Simulation summary

## Ca3Li4In2 (space group C2/m, No. 12)
DFT (r2SCAN) results
average Li-site bond length (first coordination sphere): 3.020 Å